Crystal & System & Theory & Remark & Vacuum level difference between the polar faces (positive minus negative) [eV] \\
\hline
unsupported (111) nanosheet comprising 5 cationic layers of orthorhombic Pca21-HfO$_{2}$ & polarized along c, with Cl⁻ and H⁺ adsorbed on the positive and negative surfaces respectively, each at a coverage of 1 per 45 Å² & LDA on r2SCAN+rVV10 geometries & not checked against measurements; sensitive to the arrangement of H & 1.31 \\
unsupported (011) nanosheet comprising 8 cationic layers of orthorhombic Pca21-Hf$_{0.5}$Zr$_{0.5}$O$_{2}$ & polar axis: c, ordering: alternate Hf and Zr planes, cell area: 37 Å², adsorbed per face: 1 H$_{2}$O/cell, positive-to-negative face transfer: 1 H⁺/cell & PBEsol on r2SCAN+rVV10 geometries & not checked against measurements; sensitive to the arrangement of H & 0.18 \\